First-principles data

When the N(C)–H(i) pair in 4H-carborundum (P6_3mc, #186) (minimum-energy configuration at every charge state) is calculated with HSE06 (remark: the pair may not be bound; it may have changed its form; not checked against measurements), the defect level E(+2/0) − E_v, (001) biaxial strain of +2% is 1.130 eV.